| Compound | Case | Functional | Remark | C_Q (e²qQ/h) of ¹⁷O [MHz] |
|---|---|---|---|---|
| InGaZnO₄ (amorphous, low density, 5.24 g/cm³) | O atom (bonded to 2 In and 1 Zn at 1.92 to 2.09 Å), melt-quench model no. 2, without defects | r2SCAN with semicore states | such values missed their lab check; a learned potential made the glass | 5.28 |